Simulation summary

Zn₃FeY₄ (P4/mmm), neutral Zn antisite on the Fe site (Zn_Fe), 32-site supercell
functional: r²SCAN+rVV10
density of electronic states g(E) within roughly 0.4 eV on either side of the Fermi level: 0.782 states/eV per atom
spin polarization near the Fermi level: -13.66 %
maximum spin magnetic moment on a single atom: 2.714 μ_B

AuCu₃V₂ (Pm)
functional: vdW-DF2
density of electronic states g(E) within roughly 0.4 eV on either side of the Fermi level: 0.867 states/eV per atom

Pt₉RuMg₂ (P4/mmm), neutral B at an interstitial site (Bᵢ), 24-site supercell
functional: HSE12s
density of electronic states g(E) within roughly 0.4 eV on either side of the Fermi level: 0.619 states/eV per atom

Au5In6Sb4 (P1), Cd substituting for In (site 5 of 6), 1 in 12
functional: r2SCAN
density of electronic states g(E) within roughly 0.4 eV on either side of the Fermi level: 0.353 states/eV per atom

TaSi₂ (P3₂12), Pd-on-Ta substitution (Pd_Ta), 1 out of 9
functional: PBEsol
remark: doubtful: the average over energy may be far from the value at the Fermi level itself, and can even change the other way
density of electronic states g(E) within roughly 0.4 eV on either side of the Fermi level: 0.304 states/eV per atom

Ca2TaPt3Ge4 (P-4m2), neutral Pt vacancy (8-fold site), 30-atom cell
functional: r2SCAN
density of electronic states g(E) within roughly 0.4 eV on either side of the Fermi level: 0.410 states/eV per atom

Mg₃Si₂ (P4/mbm), As-on-Si substitution (As_Si), 1 out of 16
functional: AM05
density of electronic states g(E) within roughly 0.4 eV on either side of the Fermi level: 0.312 states/eV per atom

Sc₂YCaSe₄ (P2/m)
functional: PBEsol
density of electronic states g(E) within roughly 0.4 eV on either side of the Fermi level: 0.497 states/eV per atom

Zr₂Hf₃Se₇Te₃ (P3m1), S-on-Se substitution (S_Se) (site 6 of 7), 1 out of 21
functional: rVV10
density of electronic states g(E) within roughly 0.4 eV on either side of the Fermi level: 0.252 states/eV per atom

Mo₄Zr₄SiGe₃ (Pm)
functional: HSE06
density of electronic states g(E) within roughly 0.4 eV on either side of the Fermi level: 0.349 states/eV per atom

HfNiP₂ (P4/nmm), neutral C at an interstitial site (Cᵢ), 32-site supercell
functional: r²SCAN+SOC
remark: doubtful: the average over energy may be far from the value at the Fermi level itself, and can even change the other way
density of electronic states g(E) within roughly 0.4 eV on either side of the Fermi level: 0.373 states/eV per atom

GaPd₄La₂As₃ (C222)
functional: PBEsol
density of electronic states g(E) within roughly 0.4 eV on either side of the Fermi level: 0.469 states/eV per atom

Ti5Sn4 (P63/mcm), neutral Sn vacancy (9-fold site), 36-atom cell
functional: r2SCAN
density of electronic states g(E) within roughly 0.4 eV on either side of the Fermi level: 0.854 states/eV per atom

AlNbC (P4/nmm), neutral Nb-site vacancy (V_Nb), 48-site supercell
functional: WC
density of electronic states g(E) within roughly 0.4 eV on either side of the Fermi level: 0.441 states/eV per atom

Fe13Ge3 (Pm-3m), Sc substituting for Fe (site 1 of 4), 1 in 26
functional: PBEsol
density of electronic states g(E) within roughly 0.4 eV on either side of the Fermi level: 1.011 states/eV per atom
spin polarization near the Fermi level: 1.76 %
total spin magnetic moment of the cell: 44.63 μ_B
maximum spin magnetic moment on a single atom: 2.422 μ_B

Hf2Nb2CN3 (P4/mmm), Ti substituting for Hf (next to 6 N), 1 in 8
functional: MS-B86bl
density of electronic states g(E) within roughly 0.4 eV on either side of the Fermi level: 0.401 states/eV per atom